Relaxed structures from a DFT study of S on Te's site at the Cd core of the 30° Shockley partial in CdTe (F-43m)

They can include metastable forms and reference structures, such as a clean host or a free molecule. Learned potentials proposed many of the starting structures, and made any amorphous part.

The defect in the dipole's cell (Cd288STe287, charge -2), relaxed in r2SCAN:
576
Lattice="24.8616 -22.7179 1.0841 23.4425 22.7179 -1.3517 0 0 18.5481" pbc="T T T"
Cd 33.175 11.869 -0.664
Cd 17.085 11.756 -0.554
Te 17.122 14.617 -0.551
Cd 22.491 7.998 -0.45
Cd 30.562 8.025 -0.507
Te 22.479 10.843 -0.489
Te 30.526 10.86 -0.542
Cd 25.156 11.798 -0.49
Te 25.174 14.638 -0.464
Cd 19.812 15.555 -0.474
Cd 27.851 15.609 -0.508
Te 27.896 7.081 -0.447
Te 19.878 18.407 -0.389
Te 27.897 18.443 -0.421
Cd 22.571 19.372 -0.372
Cd 28.013 4.25 -0.325
Te 30.876 -0.504 -0.131
Cd 17.448 0.377 -0.056
Cd 25.522 0.473 -0.142
Cd 33.492 0.524 -0.127
Te 20.355 -4.247 0.127
Cd 23.016 -3.307 0.059
Cd 31.097 -3.343 0.101
Te 36.6 -4.183 0.222
Te 17.763 -8.033 0.345
Cd 36.592 -7.069 0.329
Cd 15.043 -3.245 0.345
Cd 12.414 -7.075 0.615
Cd 39.318 -3.383 0.608
Te 9.736 -8.034 0.733
Te 12.397 -4.279 0.69
Cd 7.133 -3.28 0.848
Te 39.576 -0.502 0.905
Te 47.582 -0.499 0.855
Cd 44.932 0.468 0.917
Te 7.231 -0.447 0.962
Cd 4.594 0.502 1.085
Te 4.867 3.336 1.325
Cd 7.59 4.258 1.335
Cd 39.902 4.378 1.341
Te 7.651 7.11 1.44
Te 39.912 7.182 1.41
Cd 37.218 0.778 1.532
Te 13.119 3.181 1.615
Cd 10.37 7.985 1.552
Cd 34.526 8.131 1.637
Te 34.528 10.94 1.647
Cd 13.067 11.796 1.64
Te 37.191 3.529 1.688
Te 15.762 7.036 1.733
Cd 15.779 4.17 1.782
Te 31.915 7.06 1.812
Cd 18.442 7.974 1.819
Te 18.444 10.831 1.772
Te 26.505 10.863 1.829
Cd 21.125 11.775 1.827
Cd 29.176 11.828 1.77
Te 21.155 14.623 1.846
Te 29.182 14.658 1.805
Te 21.272 3.301 1.934
Te 23.862 7.078 1.876
Cd 26.532 8.027 1.866
Cd 23.838 15.581 1.858
Te 23.895 18.423 1.941
Cd 26.579 19.4 1.906
Cd 13.596 0.312 1.988
Te 29.382 3.302 2.005
Cd 23.939 4.238 1.967
Cd 32.055 4.227 2.073
Te 26.873 -0.486 2.186
Te 34.846 -0.43 2.241
Cd 21.511 0.474 2.173
Cd 29.519 0.471 2.174
Te 18.873 -0.484 2.258
Cd 24.388 -18.444 2.441
Te 24.38 -4.253 2.382
Te 32.49 -4.247 2.437
Cd 27.052 -3.32 2.373
Te 21.703 -19.419 2.515
Te 24.465 -15.606 2.528
Cd 27.153 -14.654 2.5
Te 27.172 -11.81 2.523
Cd 29.861 -10.876 2.539
Te 21.778 -8.027 2.543
Te 29.848 -8.026 2.494
Cd 24.451 -7.087 2.484
Cd 19.006 -3.307 2.452
Cd 35.169 -3.311 2.507
Cd 19.16 -14.618 2.624
Te 35.243 -11.865 2.62
Cd 21.814 -10.855 2.569
Cd 32.537 -7.11 2.55
Te 16.369 -4.285 2.628
Te 19.137 -11.799 2.668
Te 37.941 -8.049 2.655
Cd 16.417 -7.095 2.673
Cd 40.641 -7.155 2.849
Cd 13.767 -10.852 2.85
Te 13.751 -8.041 2.916
Te 40.695 -4.289 2.923
Cd 43.407 -3.368 3.015
Cd 11.121 -3.275 3.035
Cd 8.409 -7.075 3.058
Te 8.439 -4.256 3.148
Te 43.581 -0.516 3.224
Cd 40.963 0.513 3.232
Te 11.186 -0.471 3.326
Cd 8.576 0.539 3.262
Te 3.263 -0.474 3.397
Cd 0.613 0.481 3.449
Te 41.165 3.319 3.626
Te 8.946 3.347 3.661
Cd 38.546 8.082 3.741
Cd 11.718 4.181 3.863
Te 11.699 7.047 3.894
Te 35.861 7.152 3.937
Cd 35.636 4.344 3.986
Cd 14.397 7.957 4.048
Te 14.405 10.83 3.973
Cd 33.177 11.875 3.972
Te 17.215 3.283 4.145
Cd 30.554 8.059 4.102
Te 22.48 10.849 4.15
Te 30.52 10.884 4.086
Cd 17.09 11.763 4.087
Cd 25.157 11.803 4.149
Te 17.124 14.622 4.087
Cd 27.852 15.611 4.131
S 33.29 3.346 4.202
Cd 19.886 4.222 4.243
Te 19.818 7.068 4.152
Te 27.893 7.085 4.181
Cd 22.494 8.005 4.191
Te 25.174 14.643 4.174
Cd 19.815 15.557 4.166
Te 19.878 18.409 4.249
Te 27.897 18.445 4.214
Te 25.309 3.299 4.299
Cd 27.963 4.248 4.281
Cd 22.572 19.373 4.267
Te 14.903 -0.502 4.498
Te 22.872 -0.481 4.5
Te 30.914 -0.436 4.501
Cd 25.523 0.47 4.494
Cd 33.459 0.778 4.47
Cd 17.525 0.473 4.58
Cd 28.401 -18.441 4.732
Te 28.442 -4.23 4.699
Cd 23.02 -3.312 4.695
Cd 31.123 -3.286 4.738
Te 25.703 -19.402 4.755
Cd 20.408 -18.434 4.841
Te 28.485 -15.597 4.815
Cd 31.187 -14.668 4.846
Cd 25.831 -10.861 4.84
Te 25.812 -8.02 4.804
Cd 28.492 -7.077 4.803
Te 20.364 -4.263 4.769
Te 36.612 -4.194 4.842
Te 20.462 -15.604 4.933
Cd 23.143 -14.645 4.851
Te 23.15 -11.809 4.883
Te 31.21 -11.815 4.859
Cd 33.913 -10.91 4.939
Te 33.912 -8.041 4.874
Cd 20.423 -7.089 4.865
Cd 15.025 -3.279 4.945
Cd 17.78 -10.873 4.994
Te 17.761 -8.053 4.985
Cd 36.595 -7.079 4.957
Te 15.102 -11.815 5.155
Cd 39.325 -3.384 5.245
Cd 12.417 -7.084 5.251
Te 12.393 -4.278 5.348
Te 9.735 -8.027 5.37
Cd 7.136 -3.284 5.477
Te 47.578 -0.498 5.493
Te 39.586 -0.505 5.55
Te 7.246 -0.45 5.587
Cd 44.929 0.468 5.551
Cd 4.607 0.504 5.72
Cd 12.493 0.307 5.826
Cd 39.888 4.375 5.939
Te 4.877 3.336 5.961
Cd 7.606 4.252 5.993
Te 39.911 7.179 6.045
Te 7.657 7.105 6.084
Cd 37.22 0.749 6.197
Te 13.034 3.171 6.182
Te 37.181 3.511 6.233
Cd 10.38 7.965 6.235
Cd 32.044 4.22 6.316
Cd 34.531 8.132 6.255
Te 34.529 10.94 6.28
Cd 13.063 11.799 6.278
Cd 15.746 4.076 6.44
Te 15.738 6.971 6.375
Te 31.919 7.057 6.389
Te 18.435 10.81 6.41
Cd 29.176 11.825 6.412
Te 29.179 14.655 6.444
Te 23.866 7.079 6.513
Cd 18.409 7.948 6.461
Cd 26.535 8.027 6.494
Te 26.505 10.863 6.466
Cd 21.115 11.764 6.467
Te 21.152 14.615 6.484
Cd 23.834 15.578 6.497
Cd 26.582 19.398 6.544
Te 21.279 3.301 6.578
Te 29.375 3.304 6.574
Cd 23.945 4.24 6.611
Te 23.896 18.421 6.579
Te 26.875 -0.484 6.824
Te 34.816 -0.453 6.772
Cd 21.521 0.471 6.806
Cd 29.521 0.477 6.806
Te 18.883 -0.478 6.889
Te 24.382 -4.252 7.02
Cd 27.053 -3.319 7.007
Cd 24.383 -18.444 7.078
Cd 27.15 -14.653 7.134
Te 29.847 -8.027 7.125
Cd 24.451 -7.086 7.119
Te 32.488 -4.25 7.068
Cd 18.99 -3.305 7.071
Cd 35.17 -3.321 7.112
Te 21.698 -19.419 7.151
Te 24.463 -15.606 7.163
Te 27.171 -11.81 7.157
Cd 21.814 -10.855 7.205
Cd 29.859 -10.876 7.17
Te 21.778 -8.026 7.183
Cd 32.536 -7.111 7.177
Cd 19.158 -14.62 7.258
Te 35.245 -11.878 7.268
Te 19.137 -11.801 7.305
Te 37.941 -8.048 7.291
Cd 16.417 -7.08 7.299
Te 16.355 -4.275 7.258
Cd 13.768 -10.85 7.482
Cd 40.641 -7.156 7.487
Te 13.754 -8.039 7.552
Te 40.696 -4.292 7.562
Cd 8.405 -7.077 7.699
Cd 43.406 -3.367 7.653
Cd 11.082 -3.216 7.665
Te 8.423 -4.261 7.787
Te 43.585 -0.515 7.863
Cd 8.642 0.431 7.902
Cd 40.971 0.517 7.873
Te 3.267 -0.476 8.028
Cd 0.616 0.48 8.083
Te 11.231 -0.485 8.154
Te 41.142 3.327 8.244
Te 8.928 3.284 8.31
Cd 38.577 8.121 8.378
Cd 11.702 4.037 8.523
Te 11.708 6.951 8.548
Cd 35.847 4.413 8.6
Te 35.894 7.214 8.569
Te 14.399 10.817 8.605
Cd 33.175 11.868 8.608
Cd 14.379 7.944 8.672
Cd 30.566 8.017 8.715
Te 30.527 10.854 8.712
Cd 17.085 11.755 8.721
Te 17.121 14.616 8.724
Te 17.203 3.231 8.79
Te 33.273 3.317 8.763
Te 19.815 7.055 8.784
Te 27.896 7.083 8.811
Cd 22.491 7.998 8.825
Te 22.479 10.843 8.787
Cd 25.155 11.799 8.787
Te 25.174 14.639 8.812
Cd 19.811 15.554 8.802
Cd 27.851 15.609 8.77
Te 25.337 3.302 8.928
Cd 19.857 4.204 8.874
Cd 28.003 4.251 8.888
Te 19.878 18.406 8.885
Te 27.896 18.443 8.855
Cd 22.571 19.372 8.904
Te 14.864 -0.555 8.964
Te 22.871 -0.476 9.141
Te 30.879 -0.503 9.136
Cd 25.523 0.473 9.132
Cd 33.501 0.516 9.129
Cd 17.448 0.377 9.218
Te 28.417 -4.262 9.337
Cd 23.015 -3.308 9.33
Te 25.702 -19.402 9.389
Cd 28.4 -18.443 9.364
Te 28.48 -15.598 9.449
Te 25.803 -8.033 9.44
Cd 28.484 -7.105 9.44
Te 20.355 -4.247 9.399
Cd 31.098 -3.342 9.377
Cd 20.391 -18.438 9.471
Cd 23.141 -14.651 9.487
Cd 31.178 -14.663 9.478
Te 23.146 -11.816 9.519
Te 31.207 -11.811 9.493
Cd 25.827 -10.872 9.477
Te 33.91 -8.031 9.506
Cd 20.425 -7.072 9.501
Te 36.609 -4.191 9.464
Te 20.459 -15.607 9.568
Cd 17.796 -10.851 9.63
Cd 33.906 -10.895 9.568
Te 17.763 -8.033 9.618
Cd 36.595 -7.076 9.591
Cd 15.042 -3.246 9.617
Te 15.117 -11.783 9.791
Cd 12.414 -7.076 9.887
Cd 39.322 -3.385 9.88
Te 9.736 -8.035 10.005
Te 12.397 -4.279 9.962
Cd 7.133 -3.28 10.123
Te 47.583 -0.498 10.129
Te 39.589 -0.506 10.184
Te 7.23 -0.447 10.237
Cd 44.934 0.469 10.19
Cd 4.593 0.502 10.36
Te 4.865 3.335 10.599
Cd 7.589 4.257 10.609
Cd 39.938 4.38 10.597
Te 7.65 7.109 10.713
Te 39.921 7.184 10.682
Cd 37.225 0.76 10.824
Cd 10.369 7.983 10.825
Te 13.12 3.181 10.89
Te 37.237 3.518 10.91
Cd 34.54 8.132 10.899
Te 34.531 10.943 10.918
Cd 13.066 11.794 10.913
Te 15.762 7.036 11.009
Te 18.444 10.83 11.048
Cd 29.185 11.814 11.035
Cd 15.781 4.171 11.059
Cd 31.95 4.282 11.106
Te 23.868 7.075 11.148
Te 31.906 7.107 11.053
Cd 18.443 7.973 11.096
Cd 26.539 8.022 11.131
Te 26.511 10.859 11.101
Cd 21.125 11.773 11.104
Te 21.155 14.622 11.121
Te 29.185 14.648 11.076
Cd 23.837 15.58 11.134
Te 21.281 3.303 11.207
Te 29.319 3.29 11.235
Cd 23.953 4.235 11.235
Te 23.894 18.422 11.217
Cd 26.579 19.399 11.182
Cd 13.596 0.312 11.262
Cd 21.512 0.475 11.446
Cd 29.526 0.463 11.441
Te 18.874 -0.482 11.531
Te 26.874 -0.491 11.46
Te 34.863 -0.499 11.469
Cd 27.046 -3.325 11.644
Cd 24.381 -18.446 11.712
Te 24.376 -4.255 11.654
Te 32.489 -4.266 11.709
Cd 19.007 -3.305 11.725
Te 21.693 -19.417 11.781
Te 24.462 -15.608 11.8
Cd 27.15 -14.658 11.772
Te 27.17 -11.815 11.795
Cd 21.817 -10.854 11.841
Cd 29.859 -10.885 11.811
Te 21.778 -8.026 11.815
Te 29.845 -8.037 11.766
Cd 24.45 -7.089 11.756
Cd 32.535 -7.126 11.82
Cd 35.183 -3.368 11.759
Cd 19.166 -14.615 11.896
Te 35.241 -11.867 11.892
Te 19.14 -11.797 11.94
Te 37.939 -8.051 11.925
Cd 16.419 -7.092 11.945
Te 16.369 -4.283 11.902
Cd 13.769 -10.847 12.123
Cd 40.639 -7.158 12.123
Te 13.752 -8.037 12.189
Te 40.695 -4.293 12.197
Cd 8.41 -7.077 12.332
Cd 43.406 -3.369 12.29
Cd 11.121 -3.276 12.308
Te 8.439 -4.258 12.421
Te 43.588 -0.517 12.499
Cd 8.576 0.538 12.537
Cd 40.973 0.514 12.509
Te 11.187 -0.471 12.6
Te 3.262 -0.476 12.672
Cd 0.613 0.481 12.724
Te 8.946 3.347 12.935
Te 41.171 3.321 12.9
Cd 38.584 8.121 13.015
Cd 11.717 4.181 13.137
Cd 35.844 4.419 13.245
Te 11.698 7.048 13.169
Te 35.898 7.218 13.212
Te 14.402 10.832 13.249
Cd 33.18 11.874 13.246
Cd 14.396 7.959 13.322
Te 17.222 3.285 13.42
Te 19.823 7.067 13.427
Cd 30.553 8.05 13.379
Te 22.485 10.846 13.424
Te 30.524 10.878 13.359
Cd 17.088 11.763 13.362
Cd 25.163 11.798 13.423
Te 17.122 14.622 13.362
Te 25.177 14.638 13.448
Cd 19.812 15.556 13.441
Cd 27.857 15.602 13.404
Te 33.272 3.328 13.47
Cd 19.896 4.22 13.519
Te 27.894 7.083 13.455
Cd 22.502 8.001 13.465
Te 19.877 18.408 13.524
Te 27.899 18.438 13.487
Cd 22.57 19.372 13.542
Te 25.316 3.298 13.573
Cd 27.973 4.251 13.553
Te 14.905 -0.5 13.772
Te 22.873 -0.479 13.774
Te 30.873 -0.508 13.777
Cd 25.525 0.469 13.768
Cd 33.487 0.521 13.778
Cd 17.526 0.475 13.854
Te 25.697 -19.402 14.027
Cd 28.396 -18.443 14.006
Te 20.365 -4.258 14.043
Te 28.415 -4.263 13.973
Cd 23.021 -3.309 13.969
Cd 31.097 -3.347 14.012
Cd 20.414 -18.435 14.115
Te 28.483 -15.599 14.089
Cd 31.185 -14.672 14.12
Cd 23.144 -14.649 14.125
Te 31.208 -11.82 14.133
Cd 25.828 -10.872 14.114
Te 25.8 -8.034 14.078
Te 33.91 -8.049 14.148
Cd 20.43 -7.082 14.138
Cd 28.481 -7.106 14.077
Te 36.613 -4.21 14.115
Te 20.462 -15.605 14.207
Te 23.147 -11.814 14.157
Cd 33.911 -10.917 14.213
Cd 36.595 -7.093 14.231
Cd 15.026 -3.278 14.219
Cd 17.798 -10.856 14.268
Te 17.767 -8.04 14.259
Te 15.118 -11.783 14.43
Cd 12.417 -7.082 14.524
Cd 39.324 -3.388 14.517
Te 9.736 -8.028 14.644
Te 12.394 -4.277 14.622
Cd 7.136 -3.286 14.751
Te 39.587 -0.508 14.819
Te 47.579 -0.499 14.769
Cd 44.931 0.469 14.829
Te 7.246 -0.451 14.86
Cd 4.607 0.504 14.995
Cd 12.493 0.307 15.1
Te 4.876 3.336 15.234
Cd 39.941 4.379 15.238
Cd 7.605 4.252 15.267
Te 39.922 7.184 15.322
Te 7.656 7.105 15.359
Cd 37.226 0.76 15.471
Te 13.035 3.171 15.456
Cd 10.379 7.965 15.509
Cd 34.538 8.133 15.543
Te 37.239 3.518 15.553
Te 15.739 6.972 15.648
Te 34.531 10.945 15.556
Cd 13.061 11.802 15.555
Cd 15.748 4.077 15.712
Te 31.904 7.11 15.702
Cd 18.411 7.948 15.733
Te 18.435 10.81 15.684
Te 26.51 10.858 15.742
Cd 21.116 11.763 15.738
Cd 29.184 11.814 15.691
Te 29.181 14.647 15.719
Cd 31.952 4.286 15.82
Te 23.872 7.075 15.789
Cd 26.542 8.022 15.777
Te 21.153 14.614 15.757
Cd 23.835 15.576 15.769
Cd 26.583 19.396 15.815
Te 21.291 3.303 15.855
Te 29.32 3.29 15.885
Cd 23.962 4.236 15.894
Te 23.897 18.42 15.852
Te 26.871 -0.49 16.099
Te 34.862 -0.498 16.112
Cd 21.522 0.473 16.08
Cd 29.524 0.462 16.085
Te 18.884 -0.476 16.164
Te 24.377 -4.255 16.295
Te 32.487 -4.265 16.345
Cd 18.992 -3.303 16.346
Cd 27.048 -3.324 16.283
Te 21.696 -19.418 16.43
Cd 24.382 -18.446 16.354
Te 24.462 -15.608 16.438
Cd 27.149 -14.657 16.409
Te 27.169 -11.814 16.433
Cd 29.858 -10.884 16.446
Te 29.844 -8.036 16.401
Cd 24.45 -7.089 16.395
Cd 35.181 -3.366 16.4
Cd 19.167 -14.616 16.536
Te 35.243 -11.878 16.544
Cd 21.818 -10.854 16.481
Te 21.778 -8.026 16.458
Cd 32.534 -7.123 16.453
Te 16.356 -4.271 16.532
Te 19.142 -11.797 16.58
Te 37.936 -8.044 16.574
Cd 16.419 -7.077 16.575
Cd 13.769 -10.843 16.759
Te 13.754 -8.033 16.828
Cd 40.638 -7.156 16.762
Te 40.692 -4.291 16.838
Cd 43.403 -3.367 16.928
Cd 11.082 -3.216 16.939
Cd 8.405 -7.079 16.974
Te 8.424 -4.262 17.061
Te 43.583 -0.515 17.137
Cd 40.968 0.516 17.145
Cd 8.642 0.431 17.175
Te 3.268 -0.477 17.301
Te 11.231 -0.485 17.427
Cd 0.618 0.48 17.359
Te 8.928 3.284 17.583
Te 41.154 3.322 17.553
Cd 38.576 8.122 17.651
Cd 11.702 4.038 17.796
Te 11.708 6.952 17.821
Cd 35.853 4.413 17.891
Te 35.894 7.215 17.854
Cd 14.378 7.945 17.945
Te 14.399 10.819 17.88
Te 17.203 3.231 18.063
Cd 19.858 4.204 18.145
Te 19.815 7.055 18.057
Te 14.864 -0.555 18.239
Te 25.344 3.304 18.225
Te 33.278 3.334 18.18
Te 22.87 -0.476 18.416
Cd 28.401 -18.442 18.638
Te 28.417 -4.262 18.611
Te 25.704 -19.403 18.664
Te 28.481 -15.597 18.725
Te 25.803 -8.033 18.716
Cd 28.484 -7.105 18.715
Cd 20.4 -18.438 18.759
Te 20.461 -15.607 18.847
Cd 23.143 -14.651 18.764
Cd 31.178 -14.662 18.754
Te 23.147 -11.816 18.796
Te 31.207 -11.81 18.77
Cd 25.828 -10.872 18.753
Cd 33.906 -10.893 18.845
Te 33.908 -8.029 18.786
Cd 20.426 -7.072 18.777
Cd 17.797 -10.851 18.904
Te 15.118 -11.783 19.065
